At the DD-PBE0 on HSE06 geometries level, the Al vacancy next to a substitutional Zr impurity at the Al site in AlN (charge -1, spin 1/2, about C1 symmetry, nucleus: N with 3 Al at 1.87 to 1.89 Å, with the most spin) shows a ¹⁴N isotropic hyperfine coupling constant of 28.3 MHz, a dipolar hyperfine coupling T of ¹⁴N (A∥ = A_iso + 2T) of 37.7 MHz, a C_Q(¹⁴N) of 5.53 MHz and a local spin population from Voronoi analysis of 0.834 electrons.

At the PBEsol on HSE06 geometries level, Sc on Ga's site next to a vacancy of Ga in wurtzite GaN (P63mc) (charge -1, spin 1, about Cs symmetry, nucleus: N with 3 Ga at 1.92 to 1.93 Å, with the most spin, mean of 2 alike) shows a ¹⁴N isotropic hyperfine coupling constant of 12.4 MHz, a dipolar hyperfine coupling T of ¹⁴N (A∥ = A_iso + 2T) of 14.8 MHz, a C_Q(¹⁴N) of 2.47 MHz and a local spin population from Voronoi analysis of 0.657 electrons.

At the PBEsol on HSE06 geometries level, a substitutional Si impurity at the B site next to antisite B on the N sublattice in h-BN (P6₃/mmc) (at the measured lattice, charge 0, spin 1/2, about Cs symmetry, nucleus: N with 3 B at 1.43 to 1.46 Å, 2.54 Å from the atom with the most spin, mean of 2 alike) shows a ¹⁴N isotropic hyperfine coupling constant of 1.60 MHz, a dipolar hyperfine coupling T of ¹⁴N (A∥ = A_iso + 2T) of 1.40 MHz and a local spin population from Voronoi analysis of 0.026 electrons.